Formula, System, Theory, Remark, Result
amorphous HfO₂ surface with an OH density of 6.7 nm⁻², "reaction O-H* + Hf(NMe2)4 → O-Hf(NMe2)3* + HNMe2 (Hf(NMe2)4 = tetrakis(dimethylamido)hafnium) at a full inhibitor layer of FC6H4NH2 (bound by FC6H4NH2 + OH* → C6H5NF* + H2O; 3.3 per nm²), less one molecule per cell,, surface cell area 1.19 nm²", ωB97M-V//r2SCAN+rVV10, not checked against measurements; one patch of a glass that a learned potential made, "ΔE_TS (vs. separated reactants) -0.57 eV; activation barrier from the adsorbed state 0.74 eV; TS energy on the inhibited surface relative to that on the uninhibited surface, each at its best site 1.56 eV; adsorbed-product state energy with respect to the isolated reactants -1.80 eV; ΔE, separated reactants → separated products -1.57 eV"
bare TiN(100), "bis(ethylcyclopentadienyl)ruthenium adsorbed on a full inhibitor layer of ethanethiol (bound by EtSH → C2H5S* + ½ H2; 5.0 per nm²), 1.78 nm² cell", r2SCAN+rVV10, -, closest approach of the molecule's C to any inhibitor H atom 2.63 Å; height of the precursor Ru atom above the topmost heavy atom of the undisturbed layer 3.0 Å; net molecular charge in the adsorbed state (Bader partitioning) 0.00 e
"Si(100)-(2×1), with one NH2 and one H on each dimer, and every NH2 on the same side of the row", "reaction Ru(tmm)(CO)3 → Ru(tmm)(CO)2* + CO (Ru(tmm)(CO)3 = tricarbonyl(trimethylenemethane)ruthenium) at a full inhibitor layer of butanethiol (bound by BuSH + NH2* → C4H9S* + NH3; 3.4 per nm²), less one molecule per cell,, 1.18 nm² cell, gas at 10 Pa", transition-state theory on optB88-vdW//r2SCAN+rVV10, not checked against measurements; an unconfirmed saddle; the separated products may be too high; with estimated vibrations, "log10 of the site-normalized net reaction rate in s⁻¹ at 150 °C, with competing channels neglected -12.2; log10 of the site-normalized net reaction rate in s⁻¹ at 250 °C, with competing channels neglected -9.9; log10 of the site-normalized net reaction rate in s⁻¹ at 350 °C, with competing channels neglected -8.2"
bare Ru(0001) slab, "reaction C2H5S2* → C2H4 + HS* + S* at a full inhibitor layer of 1,2-ethanedithiol (bound by ethanedithiol → C2H5S2* + ½ H2; 3.2 per nm²), surface cell area 1.57 nm²", r2SCAN+rVV10, -, Bader net atomic charge of the reacting C at the saddle point -0.04 e
bare W(110) slab, "reaction AlMe2(OiPr) → AlMe(OiPr)* + Me* (AlMe2(OiPr) = isopropoxodimethylaluminium) at a full inhibitor layer of aniline (bound by aniline → C6H6N* + ½ H2; 2.7 per nm²), surface cell area 1.48 nm²", r2SCAN+rVV10, "not checked against measurements; an unconfirmed saddle; the inhibitors move aside, over an unknown barrier; the top may be a constrained point on the way into the layer", "ΔE_TS (vs. separated reactants) -0.24 eV; activation barrier from the adsorbed state 1.11 eV; TS energy on the inhibited surface relative to that on the uninhibited surface, each at its best site 2.74 eV"
bare Cu(110) slab, "reaction MoCl5 → MoCl5* (between the inhibitors) at a full inhibitor layer of butanethiol (bound by BuSH → C4H9S* + ½ H2; 5.6 per nm²), less one molecule per cell,, 1.08 nm² supercell, gas pressure 10 Pa", transition-state theory on optB88-vdW//r2SCAN+rVV10, "not checked against measurements; from a constrained structure, not a true saddle; the adsorbed precursor is ionized, so this holds only at about one per cell; the inhibitors move aside, over an unknown barrier; the top may be a constrained point on the way into the layer; with estimated vibrations", "log10 k_fwd (k_fwd in s⁻¹, adsorbed reactant) at 400 °C 8.5"
methylated amorphous SiO₂ with 2.8 Si-CH₃/nm² and 1.4 OH/nm² (model of SiOCH), "reaction O-H* + Ru(acac)2(CO)2 → O-Ru(acac)(CO)2* + Hacac (Ru(acac)2(CO)2 = bis(acetylacetonato)dicarbonylruthenium) at a full inhibitor layer of acetic acid (bound by AcOH + OH* → C2H3O2* + H2O; 0.7 per nm²), 1.45 nm² supercell, gas pressure 10 Pa", transition-state theory on optB88-vdW//r2SCAN+rVV10, "not checked against measurements; from a constrained structure, not a true saddle; one patch of a glass that a learned potential made; the slab may have a lower form; the top may be a constrained point on the way into the layer; with estimated vibrations", log10 of the back-reaction rate constant in s⁻¹ at 250 °C 8.2; log10 of the reactive sticking coefficient at 250 °C -15.1